Compound, Symmetry, Case, Method, Remark, Result
Y2HgS4(100) surface, "Fd-3m, No. 227", -, r²SCAN+rVV10, -, surface energy σ 0.67 J/m2
−0.5% strained diamond (111) with a mixed 2:1 H/OH termination, -, -, GGA-PBEsol, counted from the hydrogen-terminated face, induced surface stress -0.320 N/m
"WS2:Nb (N_Nb = 10^20.4 cm⁻³, T_growth = 1000 °C, anion share = 0.85)", -, -, VASP (PBEsol), -, log10 of the p-type carrier density in 1/cm³ 20.40; dopant supersaturation -0.356 eV
gold deposited at 0.1 monolayers per second on the (100) surface of palladium held at 305 K and −2% strain, -, -, PBE hop and exchange barriers with kinetic Monte Carlo, -, fraction of atoms incorporated into the seed layer by exchange 0.0 %
"BN: monolayer hexagonal BN with 2 N removed, structure 1198d6", -, -, our DFT code (PBEsol), -, energy relative to the initial configuration -3.37 eV
"MgO: MgO with 1 B and 2 H added, and 1 Mg removed, in charge state +1, structure 5042a4", -, -, our DFT code (PBEsol), -, energy relative to the initial configuration -3.44 eV
Fe2TaSi, Fm-3m, -, r²SCAN, -, average volume per atom 12.4 Å³/atom
F–Si–O–Si(CH2)(O)–NH2 dimers at −1% strain, -, -, "VASP (PBE, half hole)", -, nitrogen 1s binding-energy shift ΔE_B 0.84 eV; 2p core-level shift (CLS) of the left silicon atom 2.13 eV
AgMg2InTe4, I-4, -, HSE06, -, calculated direct band gap 1.85 eV
KAs4O6Cl, P6/mmm, -, r²SCAN+rVV10, -, magnetization M 0.00 Bohr magnetons per atom
PbSnTe2, R-3m, (10-14) surface, r²SCAN+rVV10, -, surface energy σ 0.34 J/m2
CsPd3Tl2, "P-3m1, No. 164", -, r²SCAN+rVV10, -, average volume per atom 26.4 Å³/atom
Ba2Pd2Sn, C2/c, compare: structure, LDA, -, volume V calculated within the local density approximation (LDA) 25.72 Å³/atom; E_f (LDA) -0.705 eV/atom
NC–Si–O–Si–H surface dimer under +0.5% strain, -, -, "VASP (PBE, initial state)", -, nitrogen 1s binding-energy shift ΔE_B -0.49 eV; 2p core-level shift (CLS) of the left silicon atom 0.77 eV
LiLu2CCl2, "P-3m1, No. 164", -, r²SCAN, -, enthalpy of formation -1.55 eV/atom
YZr2Po3Te3, "P-31m, No. 162", -, r²SCAN+rVV10, -, average volume per atom 33.3 Å³/atom
TiPt2Zn, Fm-3m, -, r²SCAN, -, average volume per atom 14.9 Å³/atom
HfNF, R-3m, (0001) surface, r²SCAN, -, valence band maximum below the vacuum level 6.26 eV
"GaP doped to 10^19.88 cm⁻³ with beryllium, grown at 1000 °C in 10^−1 bar of hydrogen with the anion chemical potential a fraction 0.6 of the way from the anion-poor to the anion-rich limit, and subsequently annealed at 550 °C", -, -, VASP (PBEsol), -, log10 of the p-type carrier density in 1/cm³ 19.88; log₁₀ of the concentration of compensating charges in cm⁻³ 15.86; dopant supersaturation -0.227 eV
rhombohedral CuI, "R-3m, No. 166", -, HSE06+D3, -, magnetization M 0.00 Bohr magnetons per atom
Mg4Rh3PtGa(001) surface, "Amm2, No. 38", -, RPBE, -, H adsorption energy (RPBE) -0.21 eV; ΔE_CO* (RPBE) -0.36 eV; E_ads(H) − E_ads(CO) (RPBE) 0.15 eV
Li4O(OH)2, "C2/m, No. 12", -, r²SCAN, -, enthalpy of formation -1.72 eV/atom
CaBiO2Cl, R-3m, -, r²SCAN+rVV10, -, average volume per atom 20.7 Å³/atom
"Ag on Ag(100), at 285 K and 0.1 ML/s", -, -, PBE barriers and bonds in kinetic Monte Carlo, -, log₁₀(N_isl/cm⁻²) 12.44; bare area fraction of the seed at θ = 1 ML 8.78 %
(110) surface of InAs after addition of 1 oxygen and 1 silicon atoms (geometry 556518), -, -, r²SCAN, -, energy relative to the initial configuration -1.09 eV
Be2PoTe, "Pmc2_1, No. 26", -, r²SCAN+rVV10, -, D_calc 6.23 g cm⁻³; energy relative to competing phases 9 meV/atom; cohesive energy per atom 3.46 eV/atom
Pb4CdO4I2, "C2/m, No. 12", -, r²SCAN+rVV10, -, enthalpy of formation -1.16 eV/atom
Tl3PaS4, I-43m, -, HSE06, -, calculated direct band gap 1.77 eV
NaCoS2(10-11) surface, "P-3m1, No. 164", without spin polarization, r²SCAN+rVV10, -, surface energy σ 0.86 J/m2
Ni9Cd2B9, "Cmcm, No. 63", -, r²SCAN, -, enthalpy of formation -0.20 eV/atom
"Ir3Sn/Ir(111) at +1% strain, 100 °C", -, -, RPBE energies in a Boltzmann average over cells with 0 to 3 CO, -, θ(CO) 0.47 ML
"HfO2:Sn,La with a 3-fold V_O beside both dopants (Δμ(O) = −1 eV)", -, -, "VASP (PBEsol, Makov-Payne)", -, thermal ionization energy of the first trapped electron 1.61 eV; relaxation energy for the first trapped electron 1.33 eV; U (correlation energy) -0.411 eV; binding energy E_bind 1.90 eV